Simulation summary

| Crystal | Symmetry | Functional | Mean atomic volume [A^3/atom] |
|---|---|---|---|
| SrCu2Se2 | I4/mmm | PBEsol | 19.4 |
| La$_2$TlTe | Cmcm | HSE06 | 33.5 |